Calculated properties

Formula  Space group  Case  Method  Remark  Result
Sr2PrInTe5  Cmc21  carriers: both  HSE06  without spin-orbit coupling  smallest HSE06-calculated vertical energy difference between the electron band and the next band near the CB edge 0.17 eV; minimum direct CB1–CB2 splitting near the CBM (HSE06, up to 5 eV) 0.17 eV; smallest principal hole effective mass (HSE06) 0.61 m_0; HSE06 hole effective mass along the heaviest direction 3.66 m_0; m*_DOS,h (HSE06) 1.98 m_0; assured m*_DOS,h (HSE06) 1.98 m_0
BiInO4  No. 13  carriers: electrons  HSE06  or more  smallest HSE06-calculated vertical energy difference between the electron band and the next band near the CB edge 3 eV
AgMn3Cl8  No. 12  -  HSE06  or more, without spin-orbit coupling  smallest HSE06-calculated vertical energy difference between the electron band and the next band near the CB edge 3 eV; minimum direct CB1–CB2 splitting near the CBM (HSE06, up to 5 eV) 5.00 eV
Cd2ZnO3  No. 44  -  HSE06  or more  smallest HSE06-calculated vertical energy difference between the electron band and the next band near the CB edge 3 eV; minimum direct CB1–CB2 splitting near the CBM (HSE06, up to 5 eV) 5.00 eV
spinel ZnIn2O4  No. 227  -  HSE06  or more  smallest HSE06-calculated vertical energy difference between the electron band and the next band near the CB edge 3 eV